Simulation summary

NiCu4Al5 (P4/mmm, #123), (101) slab, 11.6 Å film | r2SCAN+rVV10 | surface formation energy: 1.83 J m-2
silver zinc iodide (Pmn2_1, #31), Ga incorporated on the Zn sublattice, 1 in 4 | DFT-PBEsol | net spin magnetic moment per cell: 1 μ_B | largest single-site spin moment (m_max): 0.258 μ_B
Nb3WSe8 (Cm, #8), nanosheet, 1 layer | HSE06+D3(BJ) (remark: doubtful: it includes the strain energy of another functional's geometry) | E_f: -0.69 eV atom⁻¹
ScBiSb2Se6 (Cm, #8), nanosheet, 2 layers | HSE06+D3 (remark: doubtful) | E_vac − E_VBM: 5.17 eV